First-principles data

r2SCAN meta-GGA predicts that one P atom captured by the Ti monovacancy in TiN in #225 (P coordinated by 3 N) has a vibrational energy ħω of P in the fixed host (lowest of three modes) of 43 meV, a vibrational energy ħω of P in the fixed host (middle of three modes) of 48 meV and a vibrational energy ħω of P in the fixed host (highest of three modes) of 48 meV.